Calculations on the gas-phase ligand exchange Nb((CH3)3CN)(N(CH3)2)3 + SiH(CH3)3 → NbH((CH3)3CN)(N(CH3)2)2 + Si(CH3)3(N(CH3)2) with ωB97X-D3(BJ) yield a Nb-H distance (new bond in the first product) of 1.81 Å, a Nb-H Mayer bond order (new bond in the first product) of 0.94, a Hirshfeld charge on the Nb in the first product of 0.69 e, a Si-N distance (new bond in the second product) of 1.74 Å, a Si-N Mayer bond order (new bond in the second product) of 1.07 and a Hirshfeld charge on the Si in the second product of 0.41 e.